Calculated properties

* gaseous InMe(dmp), name: (3-dimethylaminopropyl)(methyl)indium: binary-encounter-Bethe (BEB) theory on G0W0 levels//ωB97X-D3(BJ) (remark: not checked against measurements) total electron impact ionisation cross-section at 50 eV 24.5 Å², total electron impact ionisation cross-section at 70 eV 25.7 Å², total electron impact ionisation cross-section at 100 eV 24.9 Å², total electron impact ionisation cross-section at 200 eV 19.7 Å², total electron impact ionisation cross-section at 500 eV 11.6 Å², total electron impact ionisation cross-section at 1000 eV 7.08 Å²
* gaseous Ir(Me-amd), name: (N,N'-dimethylacetamidinato)iridium: binary-encounter-Bethe (BEB) theory on G0W0 levels//ωB97X-D3(BJ) (remark: not checked against measurements) total electron impact ionisation cross-section at 50 eV 26.5 Å², total electron impact ionisation cross-section at 70 eV 27.2 Å², total electron impact ionisation cross-section at 100 eV 26.0 Å², total electron impact ionisation cross-section at 200 eV 20.3 Å², total electron impact ionisation cross-section at 500 eV 11.8 Å², total electron impact ionisation cross-section at 1000 eV 7.14 Å²
* gaseous InMe2(AsH3), name: (arsine)dimethylindium: binary-encounter-Bethe (BEB) theory on G0W0 levels//ωB97X-D3(BJ) (remark: not checked against measurements) total electron impact ionisation cross-section at 50 eV 17.1 Å², total electron impact ionisation cross-section at 70 eV 17.5 Å², total electron impact ionisation cross-section at 100 eV 16.6 Å², total electron impact ionisation cross-section at 200 eV 12.8 Å², total electron impact ionisation cross-section at 500 eV 7.46 Å², total electron impact ionisation cross-section at 1000 eV 4.53 Å²
* gaseous LaCl2(NiPr2), name: dichloro(diisopropylamido)lanthanum: binary-encounter-Bethe (BEB) theory on Hartree-Fock orbitals with an ωB97M-V threshold (remark: not checked against measurements) total electron impact ionisation cross-section at 50 eV 27.0 Å², total electron impact ionisation cross-section at 70 eV 28.6 Å², total electron impact ionisation cross-section at 100 eV 27.8 Å², total electron impact ionisation cross-section at 200 eV 21.9 Å², total electron impact ionisation cross-section at 500 eV 12.7 Å², total electron impact ionisation cross-section at 1000 eV 7.70 Å²
* gaseous SiEt3, name: triethylsilicon: binary-encounter-Bethe (BEB) theory on G0W0 levels//ωB97X-D3(BJ) (remark: not checked against measurements) total electron impact ionisation cross-section at 50 eV 21.6 Å², total electron impact ionisation cross-section at 70 eV 22.4 Å², total electron impact ionisation cross-section at 100 eV 21.4 Å², total electron impact ionisation cross-section at 200 eV 16.5 Å², total electron impact ionisation cross-section at 500 eV 9.44 Å², total electron impact ionisation cross-section at 1000 eV 5.67 Å²
* gaseous Mo(NtBu)2H, name: bis(tert-butylimido)hydridomolybdenum: binary-encounter-Bethe (BEB) theory on G0W0 levels//ωB97X-D3(BJ) (remark: not checked against measurements) total electron impact ionisation cross-section at 50 eV 32.8 Å², total electron impact ionisation cross-section at 70 eV 34.5 Å², total electron impact ionisation cross-section at 100 eV 33.3 Å², total electron impact ionisation cross-section at 200 eV 26.2 Å², total electron impact ionisation cross-section at 500 eV 15.3 Å², total electron impact ionisation cross-section at 1000 eV 9.25 Å²
* gaseous Ti(NH2)2, name: diamidotitanium: binary-encounter-Bethe (BEB) theory on G0W0 levels//ωB97X-D3(BJ) (remark: not checked against measurements) total electron impact ionisation cross-section at 50 eV 10.5 Å², total electron impact ionisation cross-section at 70 eV 10.9 Å², total electron impact ionisation cross-section at 100 eV 10.6 Å², total electron impact ionisation cross-section at 200 eV 8.51 Å², total electron impact ionisation cross-section at 500 eV 5.06 Å², total electron impact ionisation cross-section at 1000 eV 3.09 Å²
* gaseous TiCl(OEt), name: chloro(ethoxo)titanium: binary-encounter-Bethe (BEB) theory on G0W0 levels//ωB97X-D3(BJ) (remark: not checked against measurements) total electron impact ionisation cross-section at 50 eV 14.4 Å², total electron impact ionisation cross-section at 70 eV 15.2 Å², total electron impact ionisation cross-section at 100 eV 14.9 Å², total electron impact ionisation cross-section at 200 eV 11.9 Å², total electron impact ionisation cross-section at 500 eV 7.09 Å², total electron impact ionisation cross-section at 1000 eV 4.32 Å²
* gaseous TaO(NH2)2, name: diamidooxotantalum: binary-encounter-Bethe (BEB) theory on G0W0 levels//ωB97X-D3(BJ) (remark: not checked against measurements) total electron impact ionisation cross-section at 50 eV 11.8 Å², total electron impact ionisation cross-section at 70 eV 12.5 Å², total electron impact ionisation cross-section at 100 eV 12.3 Å², total electron impact ionisation cross-section at 200 eV 9.94 Å², total electron impact ionisation cross-section at 500 eV 5.94 Å², total electron impact ionisation cross-section at 1000 eV 3.63 Å²
* gaseous MgH(NMe2), name: (dimethylamido)hydridomagnesium: binary-encounter-Bethe (BEB) theory on G0W0 levels//ωB97X-D3(BJ) (remark: not checked against measurements) total electron impact ionisation cross-section at 50 eV 12.1 Å², total electron impact ionisation cross-section at 70 eV 12.4 Å², total electron impact ionisation cross-section at 100 eV 11.8 Å², total electron impact ionisation cross-section at 200 eV 9.04 Å², total electron impact ionisation cross-section at 500 eV 5.17 Å², total electron impact ionisation cross-section at 1000 eV 3.10 Å²
* gaseous TaCl3(OEt), name: trichloro(ethoxo)tantalum: binary-encounter-Bethe (BEB) theory on G0W0 levels//ωB97X-D3(BJ) (remark: not checked against measurements) total electron impact ionisation cross-section at 50 eV 21.2 Å², total electron impact ionisation cross-section at 70 eV 22.3 Å², total electron impact ionisation cross-section at 100 eV 21.6 Å², total electron impact ionisation cross-section at 200 eV 17.0 Å², total electron impact ionisation cross-section at 500 eV 9.91 Å², total electron impact ionisation cross-section at 1000 eV 5.99 Å²
* gaseous AsH(NMe2), name: (dimethylamido)hydridoarsenic: binary-encounter-Bethe (BEB) theory on G0W0 levels//ωB97X-D3(BJ) (remark: not checked against measurements) total electron impact ionisation cross-section at 50 eV 12.8 Å², total electron impact ionisation cross-section at 70 eV 13.2 Å², total electron impact ionisation cross-section at 100 eV 12.6 Å², total electron impact ionisation cross-section at 200 eV 9.68 Å², total electron impact ionisation cross-section at 500 eV 5.54 Å², total electron impact ionisation cross-section at 1000 eV 3.32 Å²
* gaseous Ti(OtBu)3, name: tris(tert-butoxo)titanium: binary-encounter-Bethe (BEB) theory on G0W0 levels//ωB97X-D3(BJ) (remark: not checked against measurements) total electron impact ionisation cross-section at 50 eV 41.9 Å², total electron impact ionisation cross-section at 70 eV 44.7 Å², total electron impact ionisation cross-section at 100 eV 43.8 Å², total electron impact ionisation cross-section at 200 eV 35.1 Å², total electron impact ionisation cross-section at 500 eV 20.8 Å², total electron impact ionisation cross-section at 1000 eV 12.6 Å²
* gaseous Mo(CO)2(PMe3), name: dicarbonyl(trimethylphosphine)molybdenum: binary-encounter-Bethe (BEB) theory on G0W0 levels//ωB97X-D3(BJ) (remark: not checked against measurements) total electron impact ionisation cross-section at 50 eV 27.2 Å², total electron impact ionisation cross-section at 70 eV 28.4 Å², total electron impact ionisation cross-section at 100 eV 27.4 Å², total electron impact ionisation cross-section at 200 eV 21.6 Å², total electron impact ionisation cross-section at 500 eV 12.6 Å², total electron impact ionisation cross-section at 1000 eV 7.65 Å²
* gaseous Mo(MeCp)(CO)2, name: dicarbonyl(methylcyclopentadienyl)molybdenum: binary-encounter-Bethe (BEB) theory on G0W0 levels//ωB97X-D3(BJ) (remark: not checked against measurements) total electron impact ionisation cross-section at 50 eV 26.3 Å², total electron impact ionisation cross-section at 70 eV 27.8 Å², total electron impact ionisation cross-section at 100 eV 27.1 Å², total electron impact ionisation cross-section at 200 eV 21.7 Å², total electron impact ionisation cross-section at 500 eV 12.8 Å², total electron impact ionisation cross-section at 1000 eV 7.81 Å²
* gaseous GeH(NH2)2, name: diamidohydridogermanium: binary-encounter-Bethe (BEB) theory on G0W0 levels//ωB97X-D3(BJ) (remark: not checked against measurements) total electron impact ionisation cross-section at 50 eV 9.60 Å², total electron impact ionisation cross-section at 70 eV 9.94 Å², total electron impact ionisation cross-section at 100 eV 9.51 Å², total electron impact ionisation cross-section at 200 eV 7.37 Å², total electron impact ionisation cross-section at 500 eV 4.25 Å², total electron impact ionisation cross-section at 1000 eV 2.56 Å²
* gaseous La(iPrCp), name: (isopropylcyclopentadienyl)lanthanum: binary-encounter-Bethe (BEB) theory on G0W0 levels//ωB97X-D3(BJ) (remark: not checked against measurements; a ground state's spin is unsure; spin-contaminated) total electron impact ionisation cross-section at 50 eV 29.5 Å², total electron impact ionisation cross-section at 70 eV 29.7 Å², total electron impact ionisation cross-section at 100 eV 27.9 Å², total electron impact ionisation cross-section at 200 eV 21.2 Å², total electron impact ionisation cross-section at 500 eV 12.0 Å², total electron impact ionisation cross-section at 1000 eV 7.21 Å²
* gaseous In(EtCp)Me, name: (ethylcyclopentadienyl)(methyl)indium: binary-encounter-Bethe (BEB) theory on G0W0 levels//ωB97X-D3(BJ) (remark: not checked against measurements) total electron impact ionisation cross-section at 50 eV 25.7 Å², total electron impact ionisation cross-section at 70 eV 26.8 Å², total electron impact ionisation cross-section at 100 eV 25.8 Å², total electron impact ionisation cross-section at 200 eV 20.3 Å², total electron impact ionisation cross-section at 500 eV 11.9 Å², total electron impact ionisation cross-section at 1000 eV 7.25 Å²
* gaseous LaEt2(OH), name: diethyl(hydroxo)lanthanum: binary-encounter-Bethe (BEB) theory on G0W0 levels//ωB97X-D3(BJ) (remark: not checked against measurements) total electron impact ionisation cross-section at 50 eV 20.9 Å², total electron impact ionisation cross-section at 70 eV 21.8 Å², total electron impact ionisation cross-section at 100 eV 20.9 Å², total electron impact ionisation cross-section at 200 eV 16.3 Å², total electron impact ionisation cross-section at 500 eV 9.42 Å², total electron impact ionisation cross-section at 1000 eV 5.68 Å²
* gaseous Co(vtms)(CO)(NO), name: carbonyl(nitrosyl)(vinyltrimethylsilane)cobalt: binary-encounter-Bethe (BEB) theory on Hartree-Fock orbitals with an ωB97M-V threshold (remark: not checked against measurements; its ionization threshold is unsure; Hartree-Fock's electronic state differs from DFT's, so it's rougher; spin-contaminated) total electron impact ionisation cross-section at 50 eV 21.6 Å², total electron impact ionisation cross-section at 70 eV 23.7 Å², total electron impact ionisation cross-section at 100 eV 23.8 Å², total electron impact ionisation cross-section at 200 eV 20.0 Å², total electron impact ionisation cross-section at 500 eV 12.3 Å², total electron impact ionisation cross-section at 1000 eV 7.65 Å²
* gaseous Nb(NtBu)H2, name: (tert-butylimido)dihydridoniobium: binary-encounter-Bethe (BEB) theory on G0W0 levels//ωB97X-D3(BJ) (remark: not checked against measurements) total electron impact ionisation cross-section at 50 eV 20.2 Å², total electron impact ionisation cross-section at 70 eV 21.0 Å², total electron impact ionisation cross-section at 100 eV 20.1 Å², total electron impact ionisation cross-section at 200 eV 15.7 Å², total electron impact ionisation cross-section at 500 eV 9.10 Å², total electron impact ionisation cross-section at 1000 eV 5.49 Å²
* gaseous Cr(CO)5(PH3), name: pentacarbonyl(phosphine)chromium: binary-encounter-Bethe (BEB) theory on G0W0 levels//ωB97X-D3(BJ) (remark: not checked against measurements) total electron impact ionisation cross-section at 50 eV 21.5 Å², total electron impact ionisation cross-section at 70 eV 23.7 Å², total electron impact ionisation cross-section at 100 eV 23.9 Å², total electron impact ionisation cross-section at 200 eV 20.2 Å², total electron impact ionisation cross-section at 500 eV 12.5 Å², total electron impact ionisation cross-section at 1000 eV 7.74 Å²
* gaseous HfCl2, name: hafnium dichloride: binary-encounter-Bethe (BEB) theory on G0W0 levels//ωB97X-D3(BJ) (remark: not checked against measurements) total electron impact ionisation cross-section at 50 eV 11.9 Å², total electron impact ionisation cross-section at 70 eV 12.1 Å², total electron impact ionisation cross-section at 100 eV 11.3 Å², total electron impact ionisation cross-section at 200 eV 8.60 Å², total electron impact ionisation cross-section at 500 eV 4.88 Å², total electron impact ionisation cross-section at 1000 eV 2.92 Å²
* gaseous Mn(allyl), name: (allyl)manganese: binary-encounter-Bethe (BEB) theory on G0W0 levels//ωB97X-D3(BJ) (remark: not checked against measurements) total electron impact ionisation cross-section at 50 eV 11.9 Å², total electron impact ionisation cross-section at 70 eV 12.4 Å², total electron impact ionisation cross-section at 100 eV 12.0 Å², total electron impact ionisation cross-section at 200 eV 9.66 Å², total electron impact ionisation cross-section at 500 eV 5.83 Å², total electron impact ionisation cross-section at 1000 eV 3.59 Å²
* gaseous CoCp(PH3), name: (cyclopentadienyl)(phosphine)cobalt: binary-encounter-Bethe (BEB) theory on G0W0 levels//ωB97X-D3(BJ) (remark: not checked against measurements) total electron impact ionisation cross-section at 50 eV 20.6 Å², total electron impact ionisation cross-section at 70 eV 21.8 Å², total electron impact ionisation cross-section at 100 eV 21.5 Å², total electron impact ionisation cross-section at 200 eV 17.6 Å², total electron impact ionisation cross-section at 500 eV 10.8 Å², total electron impact ionisation cross-section at 1000 eV 6.68 Å²
* gaseous CrCpF, name: (cyclopentadienyl)fluorochromium: binary-encounter-Bethe (BEB) theory on G0W0 levels//ωB97X-D3(BJ) (remark: not checked against measurements) total electron impact ionisation cross-section at 50 eV 15.2 Å², total electron impact ionisation cross-section at 70 eV 16.4 Å², total electron impact ionisation cross-section at 100 eV 16.4 Å², total electron impact ionisation cross-section at 200 eV 13.6 Å², total electron impact ionisation cross-section at 500 eV 8.38 Å², total electron impact ionisation cross-section at 1000 eV 5.18 Å²
* gaseous GeMe(NH2)2, name: diamido(methyl)germanium: binary-encounter-Bethe (BEB) theory on G0W0 levels//ωB97X-D3(BJ) (remark: not checked against measurements) total electron impact ionisation cross-section at 50 eV 12.4 Å², total electron impact ionisation cross-section at 70 eV 12.9 Å², total electron impact ionisation cross-section at 100 eV 12.4 Å², total electron impact ionisation cross-section at 200 eV 9.63 Å², total electron impact ionisation cross-section at 500 eV 5.56 Å², total electron impact ionisation cross-section at 1000 eV 3.34 Å²
* gaseous Rh(NH3), name: amminerhodium: binary-encounter-Bethe (BEB) theory on Hartree-Fock orbitals with an ωB97M-V threshold (remark: not checked against measurements) total electron impact ionisation cross-section at 50 eV 11.0 Å², total electron impact ionisation cross-section at 70 eV 11.3 Å², total electron impact ionisation cross-section at 100 eV 10.9 Å², total electron impact ionisation cross-section at 200 eV 8.77 Å², total electron impact ionisation cross-section at 500 eV 5.23 Å², total electron impact ionisation cross-section at 1000 eV 3.19 Å²
* gaseous Ni(CO)3(CNMe), name: tricarbonyl(methyl isocyanide)nickel: binary-encounter-Bethe (BEB) theory on G0W0 levels//ωB97X-D3(BJ) (remark: not checked against measurements) total electron impact ionisation cross-section at 50 eV 17.4 Å², total electron impact ionisation cross-section at 70 eV 19.4 Å², total electron impact ionisation cross-section at 100 eV 19.9 Å², total electron impact ionisation cross-section at 200 eV 17.5 Å², total electron impact ionisation cross-section at 500 eV 11.3 Å², total electron impact ionisation cross-section at 1000 eV 7.14 Å²